First-principles data

ordered Si0.5Ge0.5 [Imm2, No. 44] | PBE0@PBE | calculated widest gap near the Fermi level: 1.526 eV | calculated gap between filled and empty levels: 1.526 eV [experimental value: Si0.5Ge0.5 (alloy, amorphous): optical gap = 1.45 eV (film, hydrogenated a-Si,Ge:H, about 50 at.% Ge, glow discharge, Tauc plot)]
InAlS3 [R3c, No. 161], point defect Sn_{In}, 1 in every 6 substituted | GGA-PBEsol | calculated widest gap near the Fermi level: 0.927 eV | calculated gap between filled and empty levels: 0.000 eV